Computed values

Within rev-vdW-DF2, CO adsorbed on Mo(110) precovered with 11.6 C per nm² (1.12 nm² cell) (remark: the surface itself rearranges; the layer rearranges into a lower form than its reference; the search may have missed a lower arrangement of the layer; may include a further rebuilding of the surface) is found to have a smallest bond length between C of the adsorbate and Mo of the surface of 2.01 angstrom and a C–O bond length in the adsorbate of 1.17 angstrom.